Calculated properties

With r²SCAN, we obtain for LiSr2CuO4 (space group P4/mmm) a volume of 13.1 Å³/atom.
With r²SCAN, we obtain for Nb6MoW2Pt3 (space group Immm) a volume of 16.8 Å³/atom.